We ran DFT-PBEsol on Mg1 Mn2 O3 (Immm) (remark: not the ground state) and found that its average volume per atom is 10.1 Å³/atom.
We ran WC on K1 La1 Te2 (R3m) (remark: doubtful: it includes the strain energy of another functional's geometry) and found that its formation energy from the elements is -1.44 eV/atom.
When Mo8 W1 (I4/mmm) is calculated with PET-MAD-S 1.6 (machine-learned potential), the G_VRH is 102.6 GPa, the Hill-averaged Young's modulus is 259.0 GPa, the elastic tensor component C11 is 320.7 GPa, the elastic tensor component C12 is 111.9 GPa, the elastic tensor component C13 is 111.2 GPa and the elastic tensor component C33 is 320.5 GPa.
When ScHfN2 (P63/mmc) is calculated with DFT-PBEsol, the formation energy from the elements is -1.98 eV/atom.
When BaCa2As2 (P-3m1) is calculated with hybrid DFT (HSE06), the formation energy from the elements is -1.34 eV/atom.
When Cs1 I5 S1 Ta1 Tl1 (Imm2) is calculated with r2SCAN+rVV10+SOC, the formation energy from the elements is -1.13 eV/atom.
We ran MACE-MPA-0+D3(BJ) (machine-learned potential) on Cs1 K1 Mg4 P4 Rb2 (I4mm) (+2% biaxial strain in the (100) plane) and found that its strain-induced change in total energy is 4.394 meV atom⁻¹ and its mean biaxial stress (tension positive) is 1.313 GPa.
We ran vdW-DF on Mg3 Sn1 Te4 (P4/mmm) (remark: without LO-TO splitting) and found that its maximum zone-center phonon frequency (no LO-TO splitting) is 207 cm^-1.
We ran DFT (r2SCAN) on RbNa2H2F (I4/mmm) and found that its calculated electronic band gap is 4.31 eV.
We ran DFT (r2SCAN) on Ag1 Au1 Sn8 (C222) (+1% biaxial strain in the (100) plane) and found that its maximum distance from Au to its first-shell neighbors is 2.913 Å and its εzz (z normal to the (100) plane) is -0.874 %.
We ran hybrid DFT (HSE06) on Ba2YTaO6 (I4/m) and found that its cell length a is 5.952 Å, its unit-cell parameter c is 8.466 Å, its calculated density is 7.091 g/cm^3 and its average nearest-neighbor distance is 2.185 Å.
We ran DFT (r2SCAN) on Al3 As2 Sb1 (P3m1) (at 2 GPa) and found that its cell length a is 4.081 Å, its unit-cell parameter c is 20.23 Å, its calculated density is 4.013 g/cm^3, its average nearest-neighbor distance is 2.483 Å, its d_min(Sb–first shell) is 2.572 Å and its maximum distance from Sb to its first-shell neighbors is 2.644 Å.